DFT results

| Compound | Symmetry | Case | Theory | Remark | Result |
|---|---|---|---|---|---|
| Cd4Hg3S5Se2 | Cm | Sb substituting for Se (next to 3 Cd and 1 Hg), 1 in 6 | r2SCAN+SOC | doubtful: it includes the strain energy of another functional's geometry | substitution energy 2.21 eV |
| tetragonal ZrIn$_{2}$Ga (100) | I4/mmm | t$_{film}$ = 4.1 Å | r2SCAN+SOC | doubtful: it includes the strain energy of another functional's geometry | surface energy per unit area 1.31 J/m² |